Task: estimate the r²SCAN result for Ni3CoO6 [R-3].
Answer: net spin moment 0.30 μB per atom

Q: What does r2SCAN+rVV10 give for raspite (PbWO4) [P21/c]?
A: The net spin moment is 0.00 μB per atom.

Q: What does r2SCAN+rVV10 give for Cr₅Se₈ [#12]?
A: The net spin moment is 1.08 μB per atom.

Q: What does r²SCAN give for strontium monoaluminate [#14]?
A: The net spin moment is 0.00 μB per atom.

Task: estimate the r2SCANh result for NaGaTe₂ [#140].
Answer: net spin moment 0.00 μB per atom

Task: estimate the r2SCAN+rVV10 result for ScAl₂Ge [#139].
Answer: net spin moment 0.00 μB per atom

Task: estimate the HSE result for La₇YAl₈O₂₄ [#221].
Answer: net spin moment 0.00 μB per atom

Q: What does HSE06+D3 give for BiSiTe3 [P-31m]?
A: The net spin moment is 0.00 μB per atom.

Task: estimate the r²SCAN result for ScW₂ [#227].
Answer: net spin moment 0.00 μB per atom

Q: What does r²SCAN give for LaAgF₄ [#174]?
A: The net spin moment is 0.00 μB per atom.

Task: estimate the HSEsol result for ordered Mg₀.₅Cd₀.₅SiAs₂ [#82].
Answer: net spin moment 0.00 μB per atom

Task: estimate the r²SCAN result for Pt₂Ge₃ [#62].
Answer: net spin moment 0.00 μB per atom

Q: What does HSE give for ZnAlAsSe [#25]?
A: The net spin moment is 0.00 μB per atom.

Q: What does r²SCAN give for AcSi₂ [#141]?
A: The net spin moment is 0.00 μB per atom.

Q: What does r²SCAN give for Y₅Sb₄S [#87]?
A: The net spin moment is 0.00 μB per atom.

Task: estimate the PBE0 result for monosodium cyanamide [#57].
Answer: net spin moment 0.00 μB per atom

Task: estimate the r2SCAN+rVV10 result for CaYSbSe₄ [#10].
Answer: net spin moment 0.00 μB per atom

Task: estimate the r²SCAN result for Sc₈NiIn₂₃ [#123].
Answer: net spin moment 0.00 μB per atom

Task: estimate the r2SCAN+rVV10 result for Suzuki-type Li6MgBr8 [Fm-3m].
Answer: net spin moment 0.00 μB per atom

Task: estimate the r2SCANh result for Li16Ta15SbO48 [Cm].
Answer: net spin moment 0.00 μB per atom

Task: estimate the BEEF-vdW result for NiIr₂ [#71].
Answer: net spin moment 0.00 μB per atom

Q: What does r²SCAN give for CrPd23Sb12Te12 [R3]?
A: The net spin moment is 0.08 μB per atom.

Q: What does r²SCAN give for Ti2NbZn [Fm-3m] (remark: the magnetic order is undecided)?
A: The net spin moment is 0.00 μB per atom.

Q: What does r²SCAN give for Zr₄Co [#139]?
A: The net spin moment is 0.00 μB per atom.

Task: estimate the r²SCAN result for Sc4TiN5 [I4/mmm].
Answer: net spin moment 0.00 μB per atom

Task: estimate the r²SCAN result for MgGa₅ [#189].
Answer: net spin moment 0.00 μB per atom

Task: estimate the HSE06+D3 result for W17MoSe36 [P-6m2].
Answer: net spin moment 0.00 μB per atom

Task: estimate the r2SCAN+rVV10 result for AgAsO₃ [#2].
Answer: net spin moment 0.00 μB per atom

Q: What does r²SCAN give for Zn₁₈W₁₇MoN₃₆ [#187]?
A: The net spin moment is 0.00 μB per atom.

Q: What does r²SCAN give for mercury thioindate thiospinel?
A: The net spin moment is 0.00 μB per atom.

Task: estimate the r2SCAN+rVV10 result for Y₅Tl₂Te₂ [#64].
Answer: net spin moment 0.33 μB per atom

Q: What does r²SCAN give for MgInCrO₄ [#74]?
A: The net spin moment is 0.00 μB per atom.